Ni3ZnAl2 (space group P4/mmm) | r2SCAN | theoretical E_gap: 0.00 eV